First-principles data

Calculations on GaB$_3$N$_3$As (No. 25) with MACE-MPA-0+D3(BJ) (machine-learned potential) yield a ΔE$_f$ of -0.3 eV atom⁻¹.
With PBEsol, we obtain for InScO$_3$ (No. 155) a ΔE$_f$ of -2.6 eV atom⁻¹.
With vdW-DF, we obtain for In$_3$Ga$_3$As$_4$Sb$_2$ (No. 8) a ΔE$_f$ of -0.2 eV atom⁻¹.
Calculations on SrZrNi2Sb2 (R3m) with PBE yield a ΔE$_f$ of -0.7 eV atom⁻¹.
Calculations on TiVSi$_2$ (No. 166) with PET-MAD-S 1.6 (machine-learned potential) yield a ΔE$_f$ of -0.3 eV atom⁻¹.
Calculations on CaIn$_2$Se$_4$ (No. 39) with r2SCAN (remark: doubtful: it includes the strain energy of another functional's geometry) yield a ΔE$_f$ of -1.1 eV atom⁻¹.
Calculations on TaCoCr (P3m1) with RPBE (remark: doubtful: it includes the strain energy of another functional's geometry) yield a ΔE$_f$ of 0.2 eV atom⁻¹.
With PBE, we obtain for TaW$_2$CN$_2$ (No. 187) a ΔE$_f$ of -0.5 eV atom⁻¹.